First-principles data

| crystal | symmetry | theory | highest polar LO phonon frequency [cm^-1] |
|---|---|---|---|
| Rh1 Te1 Y1 | F-43m | r2SCAN | 200 |
| BaSb2S4 | P21/c | r²SCAN and r²SCAN+rVV10 | 350 |
| K1 O12 P1 S2 Sb2 | P-1 | r2SCAN | 1285 |
| Ag2 C2 O6 Sr1 | P-3 | r²SCAN and r²SCAN+rVV10 | 1502 |
| Ba3 Ga2 N4 | Pnna | r2SCAN | 611 |
| O4 Sn1 V1 | I4_1md | r²SCAN+U and HSE06 | 810 |
| As1 Ba1 Nb1 O6 | P2_1/c | r2SCAN | 927 |
| Cu3 Ge1 O10 P2 | P2_1/m | r²SCAN and HSE06 | 1170 |
| SrUO4 (strontium monouranate) | R-3m | r2SCAN | 751 |
| Ag1 Sb1 Se3 Sr1 | P2_1/m | r²SCAN and r²SCAN+rVV10 | 197 |
| O6 Pd1 Te1 Zn1 | P-31c | r2SCAN | 694 |
| As1 F1 Mg2 O4 | Cc | r2SCAN | 933 |